## fluorinated β-phase Ga2O3(010) with 11.6 F per square nanometre, reaction Ga(N2H4)* + 3 F* → Ga vacancy + GaF3(N2H4)(g) at a top Ga atom (originally bonded to 3 F and 2 O), in-plane supercell area: 1.37 nm2
ωB97M-V//r2SCAN+rVV10 results
remark: not checked against measurements; the surface is metastable, as it has a lower form
energy to desorb the etch product: 5.39 eV

## chlorinated monoclinic HfO2(-111), with 9.2 Cl per nm², reaction Hf(NMe2)2* + 2 Cl* → Hf vacancy + HfCl2(NMe2)2(g) at a top Hf atom (originally bonded to 4 O and 3 Cl), 1.31 nm² cell
ωB97M-V//r2SCAN+rVV10 results
remark: not checked against measurements; includes the strain of a crowded layer; may include a rearrangement of the surface
energy to desorb the etch product: 2.01 eV